r²SCAN+rVV10 predicts that monoclinic HgC2NH8Br3 (space group P2_1/m, no. 11) has a compression modulus of 14 GPa.
r2SCAN predicts that a neutral In-site vacancy (V_In) in cubic Na3AgIn2 (space group Fd-3m, no. 227) has a total magnetic moment difference (cell with one vacancy minus perfect cell) of 0.22 μ_B.
r2SCAN gives a (01-1)-oriented triclinic Y8Sc7MoO24 surface (space group P-1, no. 2) (remark: may be polar) a surface formation energy of 1.7 J/m².
the study of doping limits (r²SCAN+rVV10, against HSE06's band edges) predicts that β-germanium diselenide (space group P2_1/c, no. 14) has an n-type pinning energy below the CBM of -0.10 eV and a p-type dopability limit above the valence band edge of 0.01 eV.
r²SCAN, against HSE06's band edges predicts that an interstitial F atom (F_i) in monoclinic SrCa3Ti4O12 (space group Pm, no. 6) has a donor ionization energy of 1.57 eV, a deepest defect energy level (above the VBM or below the CBM, whichever is closer) of 1.57 eV and an acceptor energy level EA measured from the top of the valence band of 2.29 eV.
HSE06 predicts that tetragonal Mg4NiIn8Sn3As16 (space group I-4m2, no. 119) has a calculated VBM–CBM gap of 0.0 eV.
r2SCAN predicts that a (11-22)-oriented trigonal Hf6CO surface (space group P-31c, no. 163) has a surface formation energy of 2.1 J/m².
r2SCAN gives a (110)-oriented orthorhombic FeNi2 surface (space group Immm, no. 71) an oxygen adsorption energy calculated with the r²SCAN functional of -0.33 eV.
r²SCANh gives monoclinic Cu16MgHg7Ge8S32 (space group Cm, no. 8) a calculated VBM–CBM gap of 1.1 eV.
r2SCAN gives hexagonal barium hexagallate (space group P6_3mc, no. 186) a compression modulus of 187 GPa.
r2SCAN predicts that a (011)-oriented orthorhombic BaZn2O3 surface (space group Immm, no. 71) has a molecular adsorption energy of H2O with the functional used of -1.02 eV.
r2SCAN predicts that TaRh4Al5 (space group P4/mmm) has a compression modulus of 202 GPa.